Calculations on TaOsB (Pmma) with r2SCAN+rVV10 yield a mean atomic volume of 12.2 Å^3/atom.
With PBEsol, we obtain for the Heusler MgNi2In(331) surface (spin-unpolarized) a work function φ of 4.12 eV.
Calculations on NaNb3O8 (Ibam) with r2SCAN yield a volumetric mass density of 5.33 g/cm3, a formation energy with respect to competing phases of 13 meV/atom and an E_coh of 6.43 eV per atom.
Calculations on NaTbSi2O6 (P-1) with HSE06 (remark: 4f levels left out) yield a calculated electronic band gap of 5.99 eV.